First-principles data

formula	theory	near-Fermi-level density of states (DOS, window half-width ≈ 0.4 eV) [states/eV per atom]
bcc V	AM05	1.627